Calculated properties

rev-vdW-DF2 predicts that SiCl4(a) → SiCl3(a) + Cl(a) on the Si-terminated (112) face of the tetragonal polymorph of MoSi2 (remark: this method missed its lab check) has an intrinsic activation energy of the surface step, from the adsorbed reactant of 0.82 eV and an energy of the activated complex relative to the reactant in the gas phase of 0.41 eV.

r2SCAN+rVV10//rev-vdW-DF2 predicts that the reaction Mo(CH3C(CH2)(CH3)N)((CH3)3CN)(N(CH3)2)2* → Mo((CH3)3CN)(N(CH3)2)2* + CH3C(CH2)(CH3)N* on Mo(110) (remark: the same calculation in rev-vdW-DF2 missed its lab check; only an estimate, as no saddle converged) has an intrinsic activation energy of the surface step, from the adsorbed reactant of 0.92 eV.

optB88-vdW//rev-vdW-DF2 gives the reaction N2H4* → 2 NH2* on Ru(0001) precovered with 1.3 (EtCp) per nm² (A = 1.59 nm²) (remark: the same calculation in rev-vdW-DF2 missed its lab check on clean surfaces' barriers) an intrinsic activation energy of the surface step, from the adsorbed reactant of 0.27 eV and a reverse Ea relative to isolated adsorbed products of 2.00 eV.

rev-vdW-DF2 predicts that RhCl(CO)* dissociation to Rh(CO)* + Cl* at the (111) surface of rhodium (remark: this method missed its lab check) has an intrinsic activation energy of the surface step, from the adsorbed reactant of 0.44 eV.

optB88-vdW//rev-vdW-DF2 predicts that the surface reaction N2O_ads → N2_ads + O_ads on single-crystal Ir(111) (remark: the same calculation in rev-vdW-DF2 missed its lab check) has an intrinsic activation energy of the surface step, from the adsorbed reactant of 0.02 eV and an energy of the activated complex relative to the reactant in the gas phase of -0.57 eV.